Calculations on a lead dopant on a germanium site in Sn4GeSi3 [No. 38] (1 out of 4) with HSE12s yield a calculated largest energy gap near the Fermi level of 0.418 eV and a calculated HOMO-LUMO gap of 0.418 eV. Calculations on a (100) slab of ScMnRuSi2 [No. 119] (film thickness 5.8 Å) with hybrid DFT (HSE06) yield an electron work function of 4.36 eV. With SevenNet-0+D3(BJ) (machine-learned potential), we obtain for PbMn2Br6 [C2/m] a bulk modulus K of 20 GPa. Calculations on an antimony dopant on a tungsten site (site 2 of 3) in V2W3N5 [No. 8] (1 out of 9) with DFT (PBEsol) (remark: doubtful: the cell isn't fully relaxed) yield a DOS within ~0.4 eV of EF of 0.267 states/eV per atom. Calculations on a neutral cobalt monovacancy in RuRh2Co [No. 123] (32 atoms per supercell) with DFT (PBEsol) yield a DOS within ~0.4 eV of EF of 1.245 states/eV per atom, a spin polarisation near the Fermi level of -16.83 %, a total magnetic moment per cell of 13.48 Bohr magnetons and a largest atomic spin magnetic moment of 1.671 Bohr magnetons. With PET-OMat-S (machine-learned potential), we obtain for MgCd3Zn2Te5S [No. 8] an enthalpy of formation of -0.53 eV atom⁻¹. With r2SCAN+D3(BJ), we obtain for Hf3TaS2Te5Se [No. 6] a DOS within ~0.4 eV of EF of 0.364 states/eV per atom. Calculations on a (110) slab of TiMnPtAl [No. 216] (film thickness 6.3 Å) with DFT (r2SCAN) (remark: doubtful) yield a net spin moment of 0.67 μB per atom. Calculations on a (110) slab of Hf2Nb2Zn [No. 139] (film thickness 4.7 Å) with hybrid DFT (HSE06) yield a DOS within ~0.2 eV of EF of 0.673 states/eV per atom. With DFT (PBEsol), we obtain for a (010) slab of MgCdHgTe3 [No. 8] (film thickness 4.6 Å) an E_surf of 0.23 J/m^2. With SevenNet-l3i5 (machine-learned potential), we obtain for Mg3Y3AgZn2 [No. 189] (remark: doubtful: it relaxed to a cell whose proportions differ from the given one's by over 8%) a bulk modulus K of 55 GPa. With PBEsol+DMFT, we obtain for a (110) slab of LiCaCoH6 [No. 216] (film thickness 4.7 Å) a maximum PM-phase persistent d-shell moment of 0.025 Bohr magnetons and a highest instantaneous on-site magnetic moment of the d electrons of 1.182 Bohr magnetons.